DFT results

At the LDA level, m-HfO₂ (P21/c) with 6.25% S on the anion sublattice (Hf₃₂O₆₀S₄ supercell, cell shape and volume relaxed to zero stress) (remark: not checked against measurements) shows a one third of the trace of the optical dielectric tensor of 5.52.